When VSe3 (P21/m, no. 11) (at 300 K) is calculated with r²SCAN+rVV10, the κ_ph ∥ a is 0.86 W/m·K, the LTC along the b-axis is 8.1 W/m·K and the κ_L along c is 1.1 W/m·K. When HgP2 (Pna21, no. 33) (at 600 K) is calculated with r²SCAN, the phononic part of the thermal conductivity is 0.87 W/m·K, the lattice contribution to thermal conductivity in the isotopically pure limit is 0.87 W/m·K, the κ_lat (grain size 100 nm) is 0.62 W/m·K, the lattice component of thermal diffusivity is 0.50 mm²/s, the isochoric heat capacity per unit volume is 1.74 MJ/(m³ K) and the heat-capacity-weighted mean anharmonic linewidth relative to frequency (%) is 5.1. We ran r²SCAN+rVV10 on PdGeS3 (C2/m) (at 300 K) and found that its κ_ph ∥ a is 1.5 W/m·K, its LTC along the b-axis is 46 W/m·K and its κ_L along c is 1.9 W/m·K. We ran r²SCAN on Sr3V2O3S4 (P63, no. 173) (at 600 K) and found that its κ_ph ∥ a is 0.70 W/m·K, its LTC along the b-axis is 0.70 W/m·K and its κ_L along c is 1.1 W/m·K. When Ca3PbH2 (Cmcm, no. 63) (at 300 K) is calculated with r²SCAN, the κ_ph ∥ a is 1.9 W/m·K, the LTC along the b-axis is 1.8 W/m·K and the κ_L along c is 3.0 W/m·K. When CuMg14AlO16 (Pmmm, no. 47) (at 600 K) is calculated with r²SCAN, the κ_ph ∥ a is 7.6 W/m·K, the LTC along the b-axis is 4.9 W/m·K and the κ_L along c is 5.3 W/m·K. When Y2ZnS4 (Pnma, no. 62) (at 600 K) is calculated with r²SCAN, the phononic part of the thermal conductivity is 2.2 W/m·K, the lattice contribution to thermal conductivity in the isotopically pure limit is 2.2 W/m·K, the κ_lat (grain size 100 nm) is 1.5 W/m·K, the lattice component of thermal diffusivity is 1.3 mm²/s, the isochoric heat capacity per unit volume is 1.69 MJ/(m³ K) and the heat-capacity-weighted mean anharmonic linewidth relative to frequency (%) is 4.2. When CaNiP2O7 (P-1, no. 2) (at 300 K) is calculated with r²SCAN+U, the κ_ph ∥ a is 3.0 W/m·K, the LTC along the b-axis is 4.1 W/m·K and the κ_L along c is 3.2 W/m·K.